r2SCAN+rVV10 predicts that the (111) surface of Gd3Ir [Pnma] has a workfunction of 3.0 eV. DFT-r2SCAN gives the (331) face of Li₂CuZn [Fm3̄m] a workfunction of 3.3 eV. DFT-r2SCAN predicts that the (101) face of YNi₄P₄ [P4/mmm] (spin-paired calculation) has a workfunction of 3.9 eV. DFT-r2SCAN predicts that the (150) face of HfZr₂CN₂ [Immm] has a workfunction of 2.2 eV. DFT-r2SCAN predicts that the (101) face of TaNiB [Pnma] (spin-paired calculation) has a workfunction of 4.9 eV. r2SCAN+rVV10 predicts that the (010) face of Ac₃P₂S [Immm] has a workfunction of 2.4 eV. DFT-r2SCAN gives the (102) face of LiTa₃Os₄ [I4/mmm] a workfunction of 4.2 eV. DFT-r2SCAN gives the (001) surface of Au4Zn [C2/m] a workfunction of 5.0 eV. DFT-r2SCAN predicts that the (20-21) surface of BaPt2Au3 [P6/mmm] has a workfunction of 3.9 eV. DFT-PBEsol gives the (310) surface of Ti5N4 [I4/m] a workfunction of 3.1 eV. DFT-r2SCAN predicts that the (011) face of Co₂Ir₃ [C2/m] has a workfunction of 4.7 eV. r2SCAN+rVV10 predicts that the (11-5) surface of InTh5Te4 [P2/m] has a workfunction of 2.9 eV. DFT-r2SCAN gives the (001) face of Hf₂Se₃ [Fddd] a workfunction of 4.0 eV. DFT-r2SCAN predicts that the (100) face of AcRhSi₃ [I4mm] has a workfunction of 3.7 eV. r2SCAN+rVV10 predicts that the (001) face of PtRuTe₄ [P2₁/c] has a workfunction of 4.6 eV. DFT-r2SCAN gives the (100) face of Ac₃BC₂N [Cmcm] a workfunction of 1.9 eV.